InF3(s) in R-3c, etch reaction InF3(s) + 2 Hacnac(g) → InF(acnac)2(g) + 2 HF(g) (acnac = 4-iminopent-2-en-2-olate); RPBE//r2SCAN+rVV10 (remark: only r2SCAN+rVV10 has a lab check's verdict); overall reaction energy per atom removed 1.33 eV
F-covered monoclinic ZrO2(-111), 18.0 F atoms/nm², reaction Zr* + 4 F* + 3 CF3COOH(g) → Zr vacancy + ZrF(CF3COO)3(g) + 3 HF(g) at a top Zr atom (originally bonded to 6 F; already out on the surface, 6.4 Å from its lattice site), rebuilt surface, 1.33 nm² simulation cell; rev-vdW-DF2//r2SCAN+rVV10 (remark: r2SCAN+rVV10 missed its lab check on which materials etch; the surface has many rebuilt forms, and lower ones may exist; the surface is metastable, as it has a lower form); overall reaction energy per atom removed 2.76 eV
MnCl2(s) in R-3m, etch reaction MnCl2(s) + 2 CNCH3(g) → MnCl2(CNCH3)2(g); HSE06-D3(BJ)//r2SCAN+rVV10 (remark: only r2SCAN+rVV10 has a lab check's verdict); overall reaction energy per atom removed 0.68 eV
bulk ZrF4 in C2/c, etch reaction ZrF4(s) + 2 NMe3(g) → ZrF4(NMe3)2(g); HSE06-D3(BJ)//r2SCAN+rVV10 (remark: only r2SCAN+rVV10 has a lab check's verdict); overall reaction energy per atom removed 0.33 eV